## Ti₃Si [Fm3̄m]
GGA-PBEsol results
near-Fermi-level density of states (DOS, window half-width ≈ 0.2 eV): 1.051 states/eV per atom
average electron speed at the Fermi level: 2.080 10⁵ m/s
degree of spin polarisation around E_F: -31.49 %
Hill shear modulus: 38.56 GPa
Young's modulus E in the Hill approximation: 106.0 GPa
elastic tensor component C11: 160.1 GPa

## Fe₄WTa₅ [P4/mmm], under 3 GPa pressure
optPBE-vdW results
calculated electronic band gap: 0.00 eV